amorphous In-Ga-Zn-O (In:Ga:Zn = 3:1:1), In atom (bonded to 6 O; 3.86 Å from the defect) at an O vacancy holding one H (charge +1; as H on metal; the missing O was bonded to 3 In and 1 Ga; nearest metals Ga at 2.0 Å, In at 2.3 Å, In at 2.4 Å, In at 2.5 Å and In at 2.9 Å); HSE06 on r2SCAN geometries (remark: such values missed their lab check, which had only other elements; a learned potential made the glass); ¹¹⁵In NMR quadrupolar coupling parameter C_Q: 241 MHz
amorphous InGaZnO4, In atom (bonded to 6 O; 3.51 Å from the defect) at an O vacancy (charge +2; the missing O was bonded to 2 Ga and 1 Zn; nearest metals Ga at 2.3 Å, Zn at 2.6 Å, Ga at 3.0 Å, Ga at 3.4 Å and Zn at 3.4 Å); HSE06 on r2SCAN geometries (remark: such values missed their lab check, which had only other elements; a learned potential made the glass); ¹¹⁵In NMR quadrupolar coupling parameter C_Q: 198 MHz
amorphous In-Ga-Zn-O (In:Ga:Zn = 2:1:1), In atom (bonded to 6 O; 3.84 Å from the defect) at an O vacancy holding one H (charge +1; as H on metal; the missing O was bonded to 1 In, 1 Ga and 1 Zn; nearest metals Zn at 1.7 Å, In at 2.1 Å, Ga at 2.5 Å, Ga at 3.0 Å and Zn at 3.6 Å); HSE06 on r2SCAN geometries (remark: such values missed their lab check, which had only other elements; a learned potential made the glass; includes a lasting rearrangement of the glass); ¹¹⁵In NMR quadrupolar coupling parameter C_Q: 299 MHz
amorphous In-Ga-Zn oxide (In:Ga:Zn = 5:1:3), In atom (bonded to 4 O and 1 H; to 6 O without the defect; 1.84 Å from the defect) at interstitial H (charge -1; as H on metal; nearest metals Zn at 1.7 Å, In at 1.8 Å, Zn at 2.6 Å, Zn at 3.1 Å and Ga at 3.2 Å); HSE06 on r2SCAN geometries (remark: such values missed their lab check, which had only other elements; a learned potential made the glass; usually not the lowest form at this charge); ¹¹⁵In NMR quadrupolar coupling parameter C_Q: 115 MHz